Relaxed structures from a DFT study of CCF2 adsorbed on Ir(100)

They can include metastable forms and reference structures, such as a clean host or a free molecule. Learned potentials proposed many of the starting structures, and made any amorphous part.

A slab (C2F2Ir80), relaxed in rev-vdW-DF2 with the first 48 atoms held:
84
Lattice="10.9144 0 0 0 10.9144 0 0 0 25" pbc="T T F"
Ir 0 0 6
Ir 2.729 0 6
Ir 5.457 0 6
Ir 8.186 0 6
Ir 0 2.729 6
Ir 2.729 2.729 6
Ir 5.457 2.729 6
Ir 8.186 2.729 6
Ir 0 5.457 6
Ir 2.729 5.457 6
Ir 5.457 5.457 6
Ir 8.186 5.457 6
Ir 0 8.186 6
Ir 2.729 8.186 6
Ir 5.457 8.186 6
Ir 8.186 8.186 6
Ir 1.364 1.364 7.929
Ir 4.093 1.364 7.929
Ir 6.822 1.364 7.929
Ir 9.55 1.364 7.929
Ir 1.364 4.093 7.929
Ir 4.093 4.093 7.929
Ir 6.822 4.093 7.929
Ir 9.55 4.093 7.929
Ir 1.364 6.822 7.929
Ir 4.093 6.822 7.929
Ir 6.822 6.822 7.929
Ir 9.55 6.822 7.929
Ir 1.364 9.55 7.929
Ir 4.093 9.55 7.929
Ir 6.822 9.55 7.929
Ir 9.55 9.55 7.929
Ir 0 0 9.859
Ir 2.729 0 9.859
Ir 5.457 0 9.859
Ir 8.186 0 9.859
Ir 0 2.729 9.859
Ir 2.729 2.729 9.859
Ir 5.457 2.729 9.859
Ir 8.186 2.729 9.859
Ir 0 5.457 9.859
Ir 2.729 5.457 9.859
Ir 5.457 5.457 9.859
Ir 8.186 5.457 9.859
Ir 0 8.186 9.859
Ir 2.729 8.186 9.859
Ir 5.457 8.186 9.859
Ir 8.186 8.186 9.859
Ir 1.369 1.365 11.818
Ir 4.097 1.368 11.827
Ir 6.82 1.361 11.814
Ir 9.557 1.356 11.811
Ir 1.363 4.093 11.824
Ir 4.089 4.091 11.814
Ir 6.826 4.097 11.771
Ir 9.559 4.085 11.816
Ir 1.359 6.817 11.822
Ir 4.085 6.828 11.811
Ir 6.814 6.83 11.816
Ir 9.541 6.812 11.834
Ir 1.362 9.548 11.812
Ir 6.822 9.549 11.824
Ir 9.546 9.545 11.822
Ir 4.093 9.555 11.818
Ir 8.189 0.005 13.633
Ir 0 2.72 13.634
Ir 2.725 2.727 13.64
Ir 0.004 5.453 13.643
Ir 2.734 5.46 13.633
Ir 0.004 8.189 13.64
Ir 2.727 8.187 13.638
Ir 5.449 8.186 13.634
Ir 8.182 8.189 13.643
Ir 0.002 10.913 13.638
Ir 2.726 10.911 13.639
Ir 5.456 10.911 13.64
Ir 5.465 2.736 13.698
Ir 8.166 2.723 13.669
Ir 5.452 5.437 13.669
Ir 8.204 5.475 13.761
C 6.827 4.098 14.679
C 7.538 4.81 15.712
F 8.451 4.186 16.484
F 6.914 5.724 16.482

A slab (C2F2Ir80), relaxed in rev-vdW-DF2 with the first 48 atoms held:
84
Lattice="10.9144 0 0 0 10.9144 0 0 0 25" pbc="T T F"
Ir 0 0 6
Ir 2.729 0 6
Ir 5.457 0 6
Ir 8.186 0 6
Ir 0 2.729 6
Ir 2.729 2.729 6
Ir 5.457 2.729 6
Ir 8.186 2.729 6
Ir 0 5.457 6
Ir 2.729 5.457 6
Ir 5.457 5.457 6
Ir 8.186 5.457 6
Ir 0 8.186 6
Ir 2.729 8.186 6
Ir 5.457 8.186 6
Ir 8.186 8.186 6
Ir 1.364 1.364 7.929
Ir 4.093 1.364 7.929
Ir 6.822 1.364 7.929
Ir 9.55 1.364 7.929
Ir 1.364 4.093 7.929
Ir 4.093 4.093 7.929
Ir 6.822 4.093 7.929
Ir 9.55 4.093 7.929
Ir 1.364 6.822 7.929
Ir 4.093 6.822 7.929
Ir 6.822 6.822 7.929
Ir 9.55 6.822 7.929
Ir 1.364 9.55 7.929
Ir 4.093 9.55 7.929
Ir 6.822 9.55 7.929
Ir 9.55 9.55 7.929
Ir 0 0 9.859
Ir 2.729 0 9.859
Ir 5.457 0 9.859
Ir 8.186 0 9.859
Ir 0 2.729 9.859
Ir 2.729 2.729 9.859
Ir 5.457 2.729 9.859
Ir 8.186 2.729 9.859
Ir 0 5.457 9.859
Ir 2.729 5.457 9.859
Ir 5.457 5.457 9.859
Ir 8.186 5.457 9.859
Ir 0 8.186 9.859
Ir 2.729 8.186 9.859
Ir 5.457 8.186 9.859
Ir 8.186 8.186 9.859
Ir 1.365 1.363 11.824
Ir 4.089 1.359 11.822
Ir 6.819 1.362 11.812
Ir 9.55 1.369 11.818
Ir 1.363 4.089 11.814
Ir 4.099 4.085 11.812
Ir 6.826 4.093 11.818
Ir 9.554 4.097 11.827
Ir 1.369 6.826 11.772
Ir 4.101 6.814 11.816
Ir 6.821 6.822 11.824
Ir 9.547 6.82 11.814
Ir 4.083 9.54 11.834
Ir 6.816 9.546 11.822
Ir 1.357 9.559 11.816
Ir 9.542 9.557 11.812
Ir 2.724 0.003 13.643
Ir 5.46 0.003 13.64
Ir 8.184 0.001 13.639
Ir 10.906 0 13.635
Ir 2.731 2.733 13.634
Ir 5.459 2.727 13.639
Ir 8.183 2.726 13.639
Ir 10.913 2.725 13.64
Ir 5.457 5.449 13.635
Ir 8.182 5.456 13.64
Ir 5.461 8.182 13.643
Ir 8.19 8.189 13.634
Ir 0.007 5.464 13.697
Ir 2.708 5.451 13.669
Ir 10.909 8.165 13.67
Ir 2.747 8.204 13.763
C 1.37 6.827 14.682
C 2.083 7.539 15.713
F 2.997 6.917 16.485
F 1.461 8.453 16.486

A slab (C2F2Ir80), relaxed in rev-vdW-DF2 with the first 48 atoms held:
84
Lattice="10.9144 0 0 0 10.9144 0 0 0 25" pbc="T T F"
Ir 0 0 6
Ir 2.729 0 6
Ir 5.457 0 6
Ir 8.186 0 6
Ir 0 2.729 6
Ir 2.729 2.729 6
Ir 5.457 2.729 6
Ir 8.186 2.729 6
Ir 0 5.457 6
Ir 2.729 5.457 6
Ir 5.457 5.457 6
Ir 8.186 5.457 6
Ir 0 8.186 6
Ir 2.729 8.186 6
Ir 5.457 8.186 6
Ir 8.186 8.186 6
Ir 1.364 1.364 7.929
Ir 4.093 1.364 7.929
Ir 6.822 1.364 7.929
Ir 9.55 1.364 7.929
Ir 1.364 4.093 7.929
Ir 4.093 4.093 7.929
Ir 6.822 4.093 7.929
Ir 9.55 4.093 7.929
Ir 1.364 6.822 7.929
Ir 4.093 6.822 7.929
Ir 6.822 6.822 7.929
Ir 9.55 6.822 7.929
Ir 1.364 9.55 7.929
Ir 4.093 9.55 7.929
Ir 6.822 9.55 7.929
Ir 9.55 9.55 7.929
Ir 0 0 9.859
Ir 2.729 0 9.859
Ir 5.457 0 9.859
Ir 8.186 0 9.859
Ir 0 2.729 9.859
Ir 2.729 2.729 9.859
Ir 5.457 2.729 9.859
Ir 8.186 2.729 9.859
Ir 0 5.457 9.859
Ir 2.729 5.457 9.859
Ir 5.457 5.457 9.859
Ir 8.186 5.457 9.859
Ir 0 8.186 9.859
Ir 2.729 8.186 9.859
Ir 5.457 8.186 9.859
Ir 8.186 8.186 9.859
Ir 1.364 1.369 11.818
Ir 4.095 1.362 11.812
Ir 6.826 1.359 11.822
Ir 9.55 1.363 11.824
Ir 1.36 4.097 11.827
Ir 4.088 4.093 11.818
Ir 6.815 4.085 11.812
Ir 9.552 4.089 11.814
Ir 1.368 6.82 11.814
Ir 4.094 6.822 11.824
Ir 6.813 6.814 11.816
Ir 9.546 6.826 11.772
Ir 4.099 9.546 11.822
Ir 6.831 9.541 11.834
Ir 1.373 9.557 11.812
Ir 9.558 9.559 11.816
Ir 0.008 0 13.635
Ir 2.73 0.001 13.639
Ir 5.454 0.003 13.64
Ir 8.19 0.004 13.643
Ir 0.001 2.725 13.64
Ir 2.732 2.726 13.639
Ir 5.456 2.727 13.639
Ir 8.183 2.733 13.634
Ir 5.457 5.449 13.635
Ir 2.732 5.456 13.64
Ir 2.724 8.189 13.634
Ir 5.454 8.182 13.643
Ir 8.206 5.452 13.669
Ir 10.907 5.464 13.697
Ir 0.006 8.165 13.67
Ir 8.167 8.204 13.763
C 9.545 6.828 14.681
C 8.834 7.541 15.713
F 7.923 6.918 16.488
F 9.457 8.456 16.483
